compound  system  functional  remark  total magnetic moment per cell [μB]  largest single-site spin moment (m_max) [μB]
PdCoO2 delafossite  Nb incorporated on the Co sublattice (NbCo), Nb doping level: 25%  WC  doubtful: the smearing may have much effect on the result  0.000  0.000